otherwise Cl-covered Si(001)-2×1, reaction Si4H10(g) → Si2H5* + Si2H5* (dissociative adsorption) at the two atoms of one dimer (bare Si and bare Si), 2.36 nm² cell by transition-state theory on HSE06-D3(BJ)//r2SCAN+rVV10 (remark: r2SCAN+rVV10 missed its lab check on barriers; a lower path may exist) → log10 of the number of barrier crossings per second per free site from the gas at 1 Torr, 400 °C 2.2, log10 of the number of barrier crossings per second per free site from the gas at 1 Torr, 600 °C 1.7, log10 of the number of barrier crossings per second per free site from the gas at 1 Torr, 800 °C 1.4, log10 of the number of barrier crossings per second per free site from the gas at 1 Torr, 1000 °C 1.2, log10(k/s⁻¹) from the adsorbed state at 400 °C 7.1, log10(k/s⁻¹) from the adsorbed state at 600 °C 8.3
amorphous SiO2 with 4.1 OH per nm², etch step (*O)2SiF2 + H2O(g) → (*O)SiF2(OH) + *OH (H2O breaking the Si-O back bond), at a site where one Si atom starts bonded to F at 1.58, F at 1.58, O at 1.59, O at 1.61 Å, 1.45 nm² cell by transition-state theory on HSE06-D3(BJ)//r2SCAN+rVV10 (remark: r2SCAN+rVV10 missed its lab check on barriers; one patch of a glass that a learned potential made; one site of one small amorphous model; the reference surface relaxed to a lower form; the surface is metastable, as it has a lower form) → common logarithm of the reaction frequency per free site in s⁻¹ at 25 °C, gas supplied at 1 Torr -7.9, common logarithm of the reaction frequency per free site in s⁻¹ at 250 °C, gas supplied at 1 Torr -3.7, common logarithm of the reaction frequency per free site in s⁻¹ at 600 °C, gas supplied at 1 Torr -1.4, log10(k/s⁻¹) from the adsorbed state at 25 °C -1.8, log10(k/s⁻¹) from the adsorbed state at 250 °C 4.4, log10(k/s⁻¹) from the adsorbed state at 600 °C 7.7
Si<sub>0.5</sub>Ge<sub>0.5</sub>(100)(2×1) with one Cl per dimer atom, etch step (*Ge)(*GeCl)(*Si)SiCl + HCl(g) → (*Ge)(*Si)SiCl2 + *GeHCl (HCl breaking the Si-Ge dimer bond), lateral cell area of 1.22 nm² by transition-state theory on RPBE//r2SCAN+rVV10 (remark: r2SCAN+rVV10 missed its lab check on barriers; one random arrangement of the alloy) → common logarithm of the reaction frequency per free site in s⁻¹ at 25 °C, gas supplied at 1 Torr -34.3, common logarithm of the reaction frequency per free site in s⁻¹ at 250 °C, gas supplied at 1 Torr -18.3, common logarithm of the reaction frequency per free site in s⁻¹ at 600 °C, gas supplied at 1 Torr -9.7
amorphous Al<sub>2</sub>O<sub>3</sub> with 7.2 F/nm², ligand transfer F* + SiCl4 → Cl* + SiFCl3, which hands Cl to a top Al atom (originally bonded to 2 O and 2 F), lateral cell area of 1.11 nm² by transition-state theory on rev-vdW-DF2//r2SCAN+rVV10 (remark: r2SCAN+rVV10 missed its lab check on barriers; one patch of a glass that a learned potential made; the surface is metastable, as it has a lower form) → common logarithm of the reaction frequency per free site in s⁻¹ at 150 °C, gas supplied at 1 Torr -2.4, common logarithm of the reaction frequency per free site in s⁻¹ at 250 °C, gas supplied at 1 Torr -1.7, common logarithm of the reaction frequency per free site in s⁻¹ at 350 °C, gas supplied at 1 Torr -1.3, log10(k/s⁻¹) from the adsorbed state at 150 °C 3.9, log10(k/s⁻¹) from the adsorbed state at 250 °C 5.4, log10(k/s⁻¹) from the adsorbed state at 350 °C 6.4